First-principles data

CsSmP2S6 (space group No. 4) by DFT-HSE06 (remark: 4f levels left out) -> computed band gap 3.68 eV
BiSbO3 (space group No. 14) by DFT-HSE06 -> computed lowest direct bandgap 3.61 eV, computed SOC-corrected band gap 3.16 eV
Cs2Ir2Pt2GeSiAs2 (space group No. 5), (0 1 0) face by DFT-PBEsol -> specific surface energy 0.31 J/m2
FeOsSi4 (space group No. 123), spin polarisation off by DFT-r2SCAN -> formation enthalpy -0.17 eV/atom
RuSi (space group No. 62) by DFT-r2SCAN -> shear modulus μ 115 GPa, E 297 GPa
CuNb3F18 (space group No. 148) by DFT-HSE06 -> computed SOC-corrected band gap 3.68 eV
Zn2GeO4 (space group No. 91) by DFT-r2SCAN -> formation enthalpy -1.75 eV/atom
RbMgSb (space group No. 194) by DFT-HSE06 -> computed lowest direct bandgap 1.43 eV, computed SOC-corrected band gap 1.23 eV
Bi8In3RuTa3WO28 (space group P1), (01-1) surface by DFT-r2SCAN -> specific surface energy 0.82 J/m2
Heusler Co2TiSi by DFT-r2SCAN -> largest atomic magnetic moment 1.17 μB, spontaneous magnetization 0.50 T, abs(P(E_F)) 100 %, magnetic energy difference ΔE = E_other − E_FM (lowest-energy other order) 145 meV per magnetic atom; vs experiment: saturation moment per atom 0.49 μB (L2_1)
BaThAlAs3 (space group No. 62) by r2SCANh -> computed band gap 1.19 eV
Zn2ZrTiN4 (space group No. 7) by HSEsol -> net spin moment 0.00 μB per atom
Li2C2 (space group No. 71) by r2SCAN, averaged at 300 K, over all directions -> ⟨m_h*⟩ 2.16 m₀
Hg2ZnO3 (space group Cmc21) by DFT-HSE06 (remark: without spin-orbit coupling) -> computed band gap 0.05 eV
Pt3Ag2Au4 (space group Cm) by DFT-r2SCAN -> compression modulus 173 GPa
Si9O17 (space group No. 144) by DFT-r2SCAN -> STH binding energy 0.39 eV, self-trapped hole level depth 1.54 eV